First-principles data

| Formula | Space group | Functional | Result |
|---|---|---|---|
| Cs2CaCdSb2 | P-4m2 | DFT-r2SCAN | formation enthalpy -0.81 eV per atom |
| Zn2Hg2SSeTe2 | Fmm2 | DFT-r2SCAN | Zn–neighbour distance averaged over the 4 closest atoms 2.544 Å |
| ordered In₀.₅Al₀.₅P₀.₂₅As₀.₇₅ | Cm | DFT-HSE06 | cell volume per atom 24.8 Å^3/atom |
| ordered SiS₀.₅Te₁.₅ | Cm | DFT (LDA) | calculated Eg^dir 0.332 eV |